DFT results

Task: estimate the HSE06 result for AlSiO3 (P-31m) (+2% uniaxial strain along [1-100], other dimensions held).
Answer: calculated band gap E$_g$ 6.72 eV

Task: estimate the r2SCAN result for hexagonal Co$_6$TiSi$_4$ (P$\bar{6}$m2, No. 187) (external pressure of 4 GPa).
Answer: calculated band gap E$_g$ 0.00 eV

Task: estimate the PET-OMAD-S (machine-learned potential) result for Hf3VN (C2/m).
Answer: cell volume per atom 16.5 Å^3/atom

Q: What does HSE06 give for monoclinic Bi$_2$Si$_2$O$_7$ (C2/m, No. 12) ((001)-plane biaxial strain: +0.5%)?
A: The d$_{max}$ from Si to its first coordination shell is 1.647 Å and the ε$_⊥$ (normal to the (001) plane) is -0.614 %.

Q: What does PBEsol give for orthorhombic Cs$_2$CdTe$_2$ (Ibam, No. 72) (remark: doubtful)?
A: The hole effective mass (harmonic mean over directions) is 1.126 mₑ.

Task: estimate the r2SCAN result for rhombohedral GeSb$_2$Se$_2$Te$_2$ (R$\bar{3}$m, No. 166) (external pressure of 2 GPa).
Answer: lattice parameter along the a axis 4.107 Å, unit-cell edge length c 37.30 Å, calculated density 6.667 g cm⁻³, mean NN distance 2.874 Å, minimum distance from Se to its nearest neighbors 2.871 Å and d$_{max}$ from Se to its first coordination shell 3.127 Å

Q: What does LDA give for PbAg2GeO4 (I222) (at 4 GPa)?
A: The calculated band gap E$_g$ is 0.60 eV.

Task: estimate the PBEsol result for tetragonal Ti$_2$IrGe$_2$ (P4/mbm, No. 127).
Answer: density of states N(E) averaged over approximately E$_F$ ± 0.2 eV 0.607 states/eV per atom

Q: What does r2SCAN give for orthorhombic Zr$_3$Fe$_2$Cu (Cmmm, No. 65)?
A: The density of states N(E) averaged over approximately E$_F$ ± 0.2 eV is 0.585 states/eV per atom.

Task: estimate the HSE06 result for monoclinic Bi$_2$SO$_5$ (Cm, No. 8) (external pressure of 5 GPa).
Answer: calculated band gap E$_g$ 3.13 eV

Q: What does AM05 give for rhombohedral Pd$_3$Te$_8$ (R$\bar{3}$, No. 148) (uniaxial strain ∥ [0001]: +1.6%)?
A: The density of states N(E) averaged over approximately E$_F$ ± 0.4 eV is 0.528 states/eV per atom.

Q: What does WC give for monoclinic Ba$_3$Ca$_3$CdAu$_4$ (Cm, No. 8) (remark: doubtful: it includes the strain energy of another functional's geometry)?
A: The ΔE$_f$ is -0.60 eV/atom.